DFT (r2SCAN) predicts that MgTiVN3 (space group P6_3mc, No. 186) has a net magnetic moment of 0.0 μB/atom.
DFT (r2SCAN) predicts that MgZnAsI (space group P3m1, No. 156) has a net magnetic moment of 0.0 μB/atom.
a learned potential, on a structure that the potential relaxed and DFT didn't predicts that Ba6Ga2ON5H2F (space group P1) has a volume by a learned potential, on a structure that it relaxed and DFT didn't of 18.54 Å³ per atom, a formation energy by a learned potential, on a structure that it relaxed and DFT didn't of -1.189 eV per atom and an energy above rivals by a learned potential, on a structure that it relaxed and DFT didn't of 64 meV per atom.
r²SCAN+rVV10 gives TlCu3In6SiTe13 (space group P1, No. 1) an energy above competing phases of 41 meV/atom and a cohesive energy of 3.14 eV/atom.
DFT (r2SCAN) predicts that LiMgZnNb4N7 (space group R3m, No. 160) has a width of the hyperbolic range of photon energy of 0.20 eV, a chroma C* of 12, a lightness L* of 66, a redness a* of -10, a yellowness b* of 5 and a least plasma energy over polarisations of 0.36 eV.
r²SCAN, with independent particles gives Ta2ReMn (space group Fm-3m, No. 225) a film's extinction coefficient k at 365 nm of 3.48 and a film's refractive index n at 365 nm of 3.40.
DFT (r2SCAN) predicts that PbSb (space group P63/mmc) has a formation energy of 0.1 eV/atom.
DFT (r2SCAN) predicts that Zr3V2Sn3 (space group P6_3/mcm, No. 193) has a largest atomic moment of 1.95 μB, a magnetisation of 0.00 T, a size of the spin polarisation at Fermi level of 0.00 % and a lead of parallel spins over the best other order of -249 meV per magnetic atom.
DFT (PBEsol) gives Ta4O (space group I4/mmm, No. 139) a density of 16.28 g/cm³, an energy above competing phases of 83 meV/atom and a states at Fermi level of 0.59 per eV per atom.
DFT (r2SCAN) gives Ti3Co2Cd (space group Fd-3m, No. 227) a bulk modulus of 138 GPa.
DFT (r2SCAN) predicts that Li8Al6Ti7Nb8WO50 (space group P1, No. 1) (no spin) has a volume of 12 Å³/atom.
r²SCAN+rVV10 gives LiBa2InTe3 (space group P3m1, No. 156) a density of 4.82 g/cm³, an energy above competing phases of 97 meV/atom and a cohesive energy of 3.74 eV/atom.
DFT (r2SCAN) predicts that MgAl3GeN5 (space group C2221) has a volume of 11 Å³/atom.
DFT (r2SCAN) gives the CaCoO3(1 1 0) surface (space group Pnma, No. 62) a surface energy of 1.0 J/m2.
r²SCAN+rVV10 gives copper chromium disulfide (space group P6_3mc, No. 186) a density of 4.62 g/cm³, an energy above competing phases of 15 meV/atom and a cohesive energy of 4.28 eV/atom.
r²SCAN+rVV10 gives the ScBeSi(11-24) surface (space group P6_3/mmc, No. 194) a work function of 4.1 eV.